{"compound": "adsorbate-free W(110)", "system": "surface W atom (bonded to H and 10 W, and to I of the adsorbate; 0.1 Å above the adsorbate-free surface's top heavy atom) beside reacted HI (split into I (on W) and H (on W)), coverage 0.88 per nm²", "method": "PBEsol ΔSCF on r2SCAN+rVV10 geometries", "remark": "its lab check passed, but had no case like this; other products may be lower", "BE(W 4f7/2) relative to the Fermi edge with single-line experimental calibration [eV]": 31.36, "W 4f7/2 CLS relative to the substrate component [eV]": -0.04}